| formula | symmetry | functional | result |
|---|---|---|---|
| CaGa6Mg6 | No. 71 | r2SCAN | density of states at the Fermi level 0.29 per eV per atom |
| Mn6Ni16As7 | Fm-3m | r2SCAN | average Bader charge of Mn 0.76 e; average Bader charge of Ni -0.13 e; average Bader charge of As -0.36 e |
| Ag3GaLa | No. 8 | r2SCAN | imaginary dielectric function ε2 (interband only) at 0.5 eV 65; imaginary dielectric function ε2 (interband only) at 0.75 eV 70; imaginary dielectric function ε2 (interband only) at 1 eV 47; imaginary dielectric function ε2 (interband only) at 1.25 eV 34; imaginary dielectric function ε2 (interband only) at 1.5 eV 26; imaginary dielectric function ε2 (interband only) at 2 eV 15 |
| CoMgRuV | No. 216 | r2SCAN | Fermi-level DOS projected onto V 3d orbitals (per eV per V atom) 0.26; Fermi-level DOS projected onto Co 3d orbitals (per eV per Co atom) 0.22; Fermi-level DOS projected onto Ru 4d orbitals (per eV per Ru atom) 0.13 |